We ran DFT-HSE06 on monoclinic Co1 Ta5 in C2/m, monoclinic and found that its computed band gap Eg is 0.00 eV. We ran DFT-HSE06 on orthorhombic Cs2 Cu2 S1 Se1 in Amm2, orthorhombic and found that its computed band gap Eg is 2.76 eV. When the (001) surface plane of cubic Ca1 F6 Sn1 in Fm-3m, cubic (8.4 Å slab) is calculated with DFT-PBEsol, the computed band gap Eg is 5.38 eV. When a (110) thin film of Au1 Ba2 Mg1 (ca. 8 Å thick, in the ordered crystal's own setting, outermost Au sites occupied by Cu) is calculated with DFT-PBEsol, the computed band gap Eg is 0.00 eV. We ran HISS on the (10-10) surface plane of hexagonal Fe3 Si1 Zr2 in P63/mmc, hexagonal (8.5 Å slab) and found that its computed band gap Eg is 0.00 eV. When a (100) film of PtB (about 8 Å thick) is calculated with DFT-HSE06, the computed band gap Eg is 0.00 eV. When the (100) surface plane of tetragonal B2 V2 Zr1 in I4/mmm, tetragonal (10.2 Å slab) is calculated with DFT-HSE06, the computed band gap Eg is 0.00 eV. When the (010) surface of RbCaBrI2 in P21/m (6.9 Å film) is calculated with DFT-PBEsol, the computed band gap Eg is 3.47 eV. When monoclinic Al4 Cu1 Ni2 Pt1 in C2/m, monoclinic is calculated with DFT-PBEsol, the computed band gap Eg is 0.00 eV. We ran DFT-HSE06 on the (100) surface plane of tetragonal Be2 P4 Si1 Sn1 in I-4, tetragonal (10.5 Å slab) and found that its computed band gap Eg is 0.25 eV. We ran DFT-HSE06 on the (110) surface plane of tetragonal Ag1 Cu3 in P4/mmm, tetragonal (11.4 Å slab) and found that its computed band gap Eg is 0.00 eV. We ran HISS on TiVO4 in Pmma (remark: doubtful) and found that its computed band gap Eg is 1.86 eV. We ran DFT (LDA) on a (010) thin film of Ga2 Hg1 Se2 (~9 Å thick ({11-20} of the parent hexagonal lattice), outermost Se replaced by S) and found that its computed band gap Eg is 0.83 eV. When Mg2SiGeO6 in C2/m is calculated with DFT-HSE06, the computed band gap Eg is 5.73 eV. When trigonal Ga2 O6 Sc1 Y1 in P-3, trigonal is calculated with DSH, the computed band gap Eg is 5.82 eV. When the (11-20) surface plane of trigonal Bi1 La3 S2 in P-3m1, trigonal (4.3 Å slab) is calculated with r2SCAN+SOC, the computed band gap Eg is 0.00 eV. We ran DFT-r2SCAN on monoclinic Ag3 Au5 Ca2 P4 in Pm, monoclinic and found that its computed band gap Eg is 0.00 eV. When the (001) surface plane of monoclinic Ca8 Mg2 Rh1 in C2/m, monoclinic (6.7 Å slab) is calculated with DFT-HSE06, the computed band gap Eg is 0.00 eV. When a (110) thin film of Al1 Cr4 (slab thickness ca. 9 Å, Miller indices {310} in the underlying cubic lattice, V substitution at the outermost Cr positions) is calculated with HISS, the computed band gap Eg is 0.00 eV. When orthorhombic Al1 In1 S2 in Pmn21, orthorhombic is calculated with DFT-HSE06, the computed band gap Eg is 2.48 eV. We ran DFT-HSE06 on the (100) surface of Sr2CuGe2O7 in P-421m (12.4 Å film) and found that its computed band gap Eg is 3.36 eV. We ran r2SCAN+D3(BJ) on a sheet of ZrW2O8 in P-3m1 (1 layer) and found that its computed band gap Eg is 4.12 eV. When bulk ZrW2O8 (P213) is measured, the band gap is 4.0 eV (powder). When a (10-10) thin film of Rh1 Sb2 Sr6 (ca. 8 Å thick, in the ordered crystal's own setting, outermost Sr sites occupied by Na) is calculated with HISS+SOC, the computed band gap Eg is 0.00 eV. When the (11-20) surface of In2Al2NP3 in P3m1 (9.6 Å film) is calculated with HSE12s, the computed band gap Eg is 1.54 eV. When the (001) surface of V2Pd5 in C2/c (3.5 Å film) is calculated with DFT-HSE06, the computed band gap Eg is 0.00 eV. When the (10-10) surface plane of rhombohedral Au3 Sc4 Sn1 in R-3m, rhombohedral (5.6 Å slab) is calculated with DFT-HSE06, the computed band gap Eg is 0.00 eV. When the (100) surface plane of tetragonal B2 C1 La1 Pt2 in I4/mmm, tetragonal (9.6 Å slab) is calculated with MVS, the computed band gap Eg is 0.00 eV. Measurements on bulk B2 C1 La1 Pt2 (LuNi2B2C type, I4/mmm) find a band gap of 0 eV (a metal, no gap). When monoclinic Ag2 Ga2 S1 Te3 in C2, monoclinic is calculated with DFT-HSE06, the computed band gap Eg is 1.41 eV. We ran DFT-HSE06 on the (100) surface plane of tetragonal Fe2 Mn1 Pt1 in I4/mmm, tetragonal (7.2 Å slab) (remark: not the ground state) and found that its computed band gap Eg is 0.00 eV. We ran DFT-HSE06 on a (110) thin film of Te1 Zr3 (thickness ~10 Å, Se replacing the outermost Te atoms) and found that its computed band gap Eg is 0.00 eV. We ran DFT-PBEsol on monoclinic Ba1 Hf1 N4 W1 in P21/m, monoclinic and found that its computed band gap Eg is 1.85 eV. We ran DFT-HSE06 on a (100) film of CaMgBi (about 9 Å thick (on the ordered crystal's own axes), with Ba for the outermost Ca) and found that its computed band gap Eg is 0.00 eV.